PdCoO2 delafossite | PBEsol+DMFT | maximum long-time d-shell magnetic moment in the paramagnetic phase: 0.088 Bohr magnetons | maximum equal-time d-shell moment: 1.030 Bohr magnetons
rhombohedral sodium lanthanum titanate (R3, no. 146), Ti_Na[0], 40-atom cell, from the pure elements | r2SCAN+D3(BJ) | E_f: 0.61 eV
rhombohedral BiCrF6 (R-3, no. 148), Li_i[0], 32-atom cell | DFT-r2SCAN | maximum host-atom displacement Δr_max: 0.280 Å
monoclinic Cs2SrSn2S4(110) surface (C2/m, no. 12), 7.9 Å film | DFT (LDA) | E_vac − E_VBM: 4.31 eV
monoclinic Mg2Sc2MnS6 (C2/m, no. 12) | PET-OMat-S (machine-learned potential) | lowest zone-center optical phonon frequency (negative if imaginary): 80.43 cm^-1
Nb3Cr3C (Fd-3m), Ti substituting for Cr (6-fold site), 1 in 12 | MACE-MPA-0 (machine-learned potential) | substitutional energy: 0.16 eV
SnSi2Ge3 (P21), Bi substituting for Sn, 1 in 4 | DFT-HSE06 (remark: doubtful: it includes the strain energy of another functional's geometry) | substitutional energy: 1.16 eV
monoclinic Mo2SeTe3 (P2/m, no. 10), 2D sheet, 2 layers | MS-PBEl | E_vac − E_VBM: 5.05 eV
orthorhombic HfSnS4 (Pmc21, no. 26) | rVV10 (remark: without LO-TO splitting) | top zone-centre optical mode: 318 cm^-1
AlInN2 (Cmmm) | DFT-PBEsol | VRH shear modulus G: 64.93 GPa | E_Hill: 170.9 GPa | energy relative to the composition-weighted average of AlN and InN in their P42/mnm forms: 41.11 meV atom⁻¹ | Poisson's ratio (Voigt–Reuss–Hill average): 0.316 | empirically estimated Vickers hardness: 9.805 GPa | speed of sound (longitudinal, polycrystalline): 6.769 km/s
hcp Sn (P63/mmc), (11-20) surface, 10.1 Å film | DFT-PBEsol | mean nearest-neighbor separation: 3.151 Å | film thickness measured between the outermost atomic centers: 7.831 Å | minimum nearest-neighbour distance: 3.089 Å
rhombohedral VMoF6 (R-3, no. 148) | r2SCAN+rVV10 (remark: doubtful) | electron band mass: 2.19 m0
SiBiTe3, Si_Bi[0] in a sheet, 30-atom cell | r2SCAN+D4 (remark: doubtful) | total magnetic moment per cell: 0.500 Bohr magnetons | largest single-site spin moment (m_max): 0.100 Bohr magnetons
monoclinic TiNb2Si3Ge3 (C2, no. 5) | DFT-r2SCAN | DOS within ~0.4 eV of EF: 0.283 states/eV per atom | VRH shear modulus G: 129.4 GPa | E_Hill: 305.0 GPa | energy relative to the composition-weighted average of TiNb2Ge6 and TiNb2Si6 in their C222 forms: 23.69 meV atom⁻¹ | Poisson's ratio (Voigt–Reuss–Hill average): 0.179 | speed of sound (longitudinal, polycrystalline): 7.128 km/s
orthorhombic TaRhP(001) surface (Pnma, no. 62), 3.6 Å film | HISS | calculated energy band gap: 0.00 eV; vs experiment: bulk TaRhP (C37 (Co2Si type), Pnma): band gap 0 eV (a metal, no gap)
SrMgPd5P2 (P4/mmm), As substituting for P, 1 in 8 | DFT-r2SCAN | substitutional energy: 0.40 eV
In8N4P2SbAs (Cm) | PET-OMAD-S (machine-learned potential) | isotropic aggregate VS: 1.979 km/s | elastic Debye temperature θD: 239.6 K
hexagonal CsVI3(10-10) surface (P63/mmc, no. 194), 20.7 Å film | r2SCAN+D3(BJ)-ATM (remark: not the ground state) | γ_surf: 0.15 J/m²
ScSbSe2Te (P1), Cl substituting for Te (next to 2 Sb and 1 Sc), 1 in 6 | HSE06+D3(BJ) | calculated energy separation between the highest filled and lowest empty states: 0.000 eV
Cd2HgTe3 (Cc), (010) surface, 13.8 Å film | DFT-PBEsol | E_vac − E_VBM: 5.13 eV
A15 V3Pt (Pm-3n, no. 223), Nb_V, 1 in 24 | DFT-PBEsol | substitutional energy: 0.29 eV
cubic PdZn3(111) surface (Pm-3m, no. 221), 6.6 Å film | DFT-HSE06 (remark: doubtful: it includes the strain energy of another functional's geometry) | γ_surf: 0.90 J/m²
KInS (Cmcm), As substituting for S, 1 in 12 | DFT-PBEsol (remark: doubtful) | substitutional energy: 1.99 eV
Hf2Au8Zn (Immm) | DFT-r2SCAN | DOS within ~0.4 eV of EF: 0.301 states/eV per atom